Simulation summary

crystal	space group	system	functional	remark	⁷⁵As hyperfine principal component A_1 (ordered by increasing magnitude) [MHz]	intermediate-magnitude principal value of the ⁷⁵As hyperfine tensor [MHz]	principal HFCC A(⁷⁵As), greatest in magnitude [MHz]
zinc-blende GaAs	F-43m	pair made of H in an interstitial position and N on the As site, charge 0, spin 1/2, about C3v symmetry, nucleus: As with 4 Ga at 2.45 Å, 6.08 Å from the atom with the most spin, mean of 3 alike	hybrid DFT (HSE06)	the isotropic part lacks core polarization; in a test radical the isotropic part was over 25% off the all-electron value	47.9	49.0	66.7